Computed values

Within ωB97M-V//ωB97X-D3(BJ), the splitting of a free PtCl3 molecule into neutral PtCl2 and Cl fragments (remark: not checked against measurements) is found to have a BDE(0 K) of 1.83 eV.
Within RPBE, a substitutional germanium impurity in W (remark: the same calculation in PBEsol missed its lab check) is found to have a principal value of the isotropic elastic dipole tensor, P (positive = expansive) of -2.0 eV.
A Zn atom (bonded to 4 O; 3.57 Å from the defect) at interstitial H (charge +1; as a hydroxyl; nearest metals Zn at 2.4 Å, Zn at 2.5 Å, Zn at 2.6 Å, Zn at 2.6 Å and Zn at 2.7 Å) in amorphous oxide of In and Zn in the atomic ratio 1:5 was studied in r2SCAN meta-GGA (remark: not checked against measurements; a learned potential made the glass; includes a lasting rearrangement of the glass; without the cell's charged background, about 0.2 eV higher per unit of positive charge; with the core hole its sign may differ), where its initial-state contribution to the Zn 1s binding energy shift from the average over Zn atoms in the defect-free film equals -0.23 eV and its change in the atom's initial-state Zn 1s binding energy on introducing the defect equals -0.03 eV.
Within r2SCAN meta-GGA, an In atom (bonded to 5 O; to 6 O without the defect; 2.60 Å from the defect) at interstitial H (charge +1; as a hydroxyl; nearest metals Ga at 2.4 Å, In at 2.6 Å, In at 2.6 Å, In at 2.9 Å and In at 3.2 Å) in amorphous In-Ga oxide (In:Ga = 1:1) (remark: not checked against measurements; a learned potential made the glass; without the cell's charged background, about 0.2 eV higher per unit of positive charge; with the core hole its sign may differ) is found to have an initial-state contribution to the In 1s binding energy shift from the average over In atoms in the defect-free film of 0.08 eV and a change in the atom's initial-state In 1s binding energy on introducing the defect of 0.50 eV.
the pre-reactive complex in the gas-phase insertion reaction of AlF3 with SiCl2 to give Al(SiCl2F)F2 (S = 0) was studied in ωB97X-D3(BJ), where its Al–F distance (bond broken in the reaction) equals 1.81 angstrom, its Al–F Mayer BO (bond cleaved in the reaction) equals 0.60, its Al–Si separation for the bond created by the reaction equals 3.02 angstrom, its Mayer bond order of the Al–Si bond formed in the reaction equals 0.04, its Si–F separation for the bond created by the reaction equals 1.85 angstrom and its Mayer bond order of the Si–F bond formed in the reaction equals 0.57.
Within RPBE//rev-vdW-DF2, atomic H adsorbed on Ru(0001) precovered with 2.5 acac per nm² (1.59 nm² cell, acac: acetylacetonate) (remark: the same calculation in rev-vdW-DF2 missed its lab check on clean surfaces; the clean surface's cell may differ in width) is found to have a change in adsorbate binding energy from the clean surface (positive = weakened, negative = strengthened) of -0.07 eV.
Ga-doped, O-deficient tetragonal ZrO2 (P42/nmc) with Ga on 6.25% of cation sites and compensating vacancies on 1.56% of O sites (epitaxial constraint: polar phase (001), biaxial strain 0%, orientation of lowest energy for this phase, 1 SQS, Zr30Ga2O63) was studied in r²SCAN+rVV10, where its effective number of nearest neighbors of Ga equals 4.0, its mean interatomic distance from Ga to its bonded neighbors equals 1.884 angstrom, its effective number of nearest neighbors of Zr equals 6.3, its mean interatomic distance from Zr to its bonded neighbors equals 2.141 angstrom, its effective number of nearest neighbors of O equals 3.1 and its mean interatomic distance from O to its bonded neighbors equals 2.122 angstrom.
Within HSE06 at r²SCAN's lattice, the tin–silicon complex (Sn(Hf)–Si(Hf)) in m-HfO2 (charge state +1, C1 symmetry) is found to have an average distance between the defect Si atom and 4 neighboring O atoms of 1.652 angstrom.